r2SCAN+SOC gives tetragonal Ta4Nb2Mo5W [I4/mmm] (remark: doubtful: it includes the strain energy of another functional's geometry) an enthalpy of mixing ΔH_mix from the P4/mmm end members Ta2NbMo3 and Ta2NbW3 of 0.285 meV per atom.

DFT-r2SCAN predicts that Cu2GaAlO4 [P-6m2] has a V/N of 10.4 A^3/atom.

r2SCAN+D4 gives rhombohedral CdZn6O7 [R3m] (remark: doubtful: it includes the strain energy of another functional's geometry) an enthalpy of formation of -1.57 eV/atom.

DFT-PBEsol gives orthorhombic ordered ReSTe0.5Se0.5 [Imm2] a V/N of 19.7 A^3/atom.

r2SCAN+D3(BJ) gives Sc3VO4Br4 [Fmm2] an enthalpy of formation of -2.89 eV/atom.

DFT-PBEsol gives InBAl6N8 [P3m1] (remark: doubtful) a static dielectric constant of 12.6.

r2SCAN+D3(BJ) predicts that monoclinic InSe (indium(II) selenide) [C2/m] (-4.5% uniaxial deformation along [001]) (remark: doubtful: it relaxed to a cell whose proportions differ from the given one's by over 8%; without LO-TO splitting) has a maximum zone-center phonon frequency (no LO-TO splitting) of 219 cm^-1. In experiments on unstrained InSe (γ (3R), R3m), the highest zone-centre phonon is 225 cm⁻¹ (single crystal, A1 nonpolar mode, Raman scattering).

DD-r2SCANH predicts that tetragonal HgAg2SiS4 [I-42m] has a calculated minimum direct energy gap of 1.700 eV.